DFT results

| crystal | space group | system | functional | remark | segregation energy from the bulk (charge state +2) to the dislocation core (charge state 0), Fermi level at mid-gap, sign chosen so that positive means attraction [eV] | dislocation binding energy of the defect with charge 0, positive if attractive [eV] | dislocation binding energy of the defect with charge -1, positive if attractive [eV] |
|---|---|---|---|---|---|---|---|
| Si | Fd-3m | interstitial Si at the Lomer edge dislocation, Burgers vector 1/2⟨110⟩, line along ⟨110⟩, glide plane (001), core structure: 5/7 ring, one defect per 15.4 Å of line | HSE06 on r2SCAN geometries | the same calculation in r2SCAN missed its lab check; the crystal between the cell's cores is strongly sheared | 2.00 | 2.30 | 2.60 |